First-principles data

| Compound | Space group | Functional | ρλ along the worst axis [×10⁻¹⁶ Ω m²] |
|---|---|---|---|
| Au2SnBi | R3m | r2SCAN+rVV10 | 11.4 |